First-principles data

La3ScO6 (P3m1) by DFT-PBEsol => calculated bandgap 3.4 eV
HfNb3O8 (Immm), at 3 GPa by DFT-PBE => density of states N(E) averaged over approximately EF ± 0.4 eV 0.542 states/eV per atom
SnPt2Sb2Te6 (R3m), -3% biaxial strain in the (0001) plane by rev-vdW-DF2 => unit-cell edge length a 4.038 angstrom, cell length c 63.33 angstrom, crystal density 8.455 g/cm^3, mean nearest-neighbour (NN) spacing 2.900 angstrom, shortest Te–neighbor distance in the first coordination shell 2.671 angstrom, longest Te bond length in the first coordination shell 3.328 angstrom
SnSi2O6 (C2), +2.4% biaxial strain in the (100) plane by rigid-ion Morse (force field) (remark: doubtful: it relaxed to a cell whose proportions differ from the given one's by over 8%) => average volume per atom 15 Å3/atom